zinc telluride in No. 164 | LDA (VWN) | hole effective mass mh* harmonically averaged over directions: 0.261 m_e; vs experimental value: ZnTe (zinc blende, F-43m): hole mass = 0.6 m_e (single value)
Ba2NiO2F2 in I4/mmm | DFT (r2SCAN) | calculated band gap: 0.00 eV